Task: estimate the DFT (PBE) result for monoclinic Tl6AsSbO6 (space group Cm) (at 1 GPa).
Answer: lattice constant a 7.565 Å, lattice constant b 8.841 Å, lattice constant c 9.409 Å, density 8.111 g/cm³, mean distance to the nearest neighbour 2.190 Å and shortest distance from O to its first shell of neighbours 1.799 Å

Experiment gives unstrained CaTiO3 (orthorhombic, Pnma) a density of 4.1 g/cm³. Experiment gives unstrained CaTiO3 (tetragonal, I4/mcm) a = 5.498, c = 7.783 Å (high-temperature phase, between 1498 and 1634 K).
Q: What does r2SCAN meta-GGA give for tetragonal CaTiO3 (space group I4/mcm) (-1% uniaxial strain along [110])?
A: The lattice constant a is 5.349 Å, the lattice constant c is 7.816 Å, the density is 4.038 g/cm³, the mean distance to the nearest neighbour is 2.041 Å, the shortest distance from O to its first shell of neighbours is 1.934 Å and the longest distance from O to its first shell of neighbours is 1.954 Å.

Q: What does DFT (PBEsol) give for orthorhombic ReMoO6 (space group Pmm2) (-4.5% uniaxial strain along [010])?
A: The lattice constant a is 3.775 Å, the lattice constant b is 7.207 Å, the lattice constant c is 3.884 Å, the density is 5.941 g/cm³, the mean distance to the nearest neighbour is 1.812 Å and the shortest distance from Mo to its first shell of neighbours is 1.733 Å.

Task: estimate the DFT (PBE) result for tetragonal CaAgCoAs2 (space group I-4m2) (-1.5% biaxial strain in the (001) plane).
Answer: lattice constant a 4.121 Å, lattice constant c 11.23 Å, density 6.210 g/cm³, mean distance to the nearest neighbour 2.672 Å, shortest distance from Co to its first shell of neighbours 2.540 Å and longest distance from Co to its first shell of neighbours 2.540 Å